Calculations on gaseous AsF3 (name: arsenic trifluoride) with G0W0@ωB97X-D3(BJ)//ωB97X-D3(BJ) (remark: not checked against measurements) yield a binding energy of occupied level 6, counted from the highest, with levels of like energy grouped of 22.1 eV, a binding energy of occupied level 7, counted from the highest, with levels of like energy grouped of 37.2 eV and a binding energy of occupied level 8, counted from the highest, with levels of like energy grouped of 38.2 eV.

With G0W0@ωB97X-D3(BJ)//ωB97X-D3(BJ), we obtain for gaseous B(vinyl) (name: vinylboron) (remark: not checked against measurements) a binding energy of occupied level 6, counted from the highest, with levels of like energy grouped of 20.3 eV and a binding energy of occupied level 7, counted from the highest, with levels of like energy grouped of 25.5 eV.